Computed values

MgZn3O4 in R3m, -1% biaxial strain in the (10-10) plane | GGA-PBE | m_e*: 0.19 m₀
Al3InP4 in Pm, external pressure of 0.5 GPa | GLLB-SC | m_e*: 0.33 m₀
zinc blende GeSi in F-43m, uniaxial strain ∥ [111]: -2% | LDA (remark: doubtful: the k-points may have missed a band edge, or a crossing of bands) | m_e*: 0.27 m₀
vacancy-ordered double perovskite Cl6Rb2Te, -1.2% (001) biaxial strain | GGA-PBE | m_e*: 0.65 m₀
MgO10ZnZr4 in Amm2 | LDA | m_e*: 1.51 m₀
Ge3N8Si3 in P-6, -1.5% (0001) biaxial strain | AM05 | m_e*: 0.39 m₀
Al5As3P2 in R3m, -1% (0001) biaxial strain | r²SCAN | m_e*: 0.32 m₀
TiSi4C5 in R3m, -1% biaxial strain in the (0001) plane | GFN1-xTB (tight binding) | m_e*: 1.76 m₀
As3Ga4P in Amm2, -1.5% (001) biaxial strain | r²SCAN | m_e*: 0.09 m₀; vs observed: GaP0.25As0.75 (alloy, F-43m): electron mass 0.15 m_e (5.7e+18 carriers per cm³, 300 K, n-type, reflectivity and Faraday rotation)
AlGaIn2N4 in Pm, uniaxial strain ∥ [010]: -1% | GGA-PBEsol | m_e*: 0.10 m₀
YAH (AlO3Y), uniaxial strain ∥ [1-100]: -1.6% | GGA-PBEsol | m_e*: 0.40 m₀
InN2Sc in P3m1 | GGA-PBEsol | m_e*: 0.19 m₀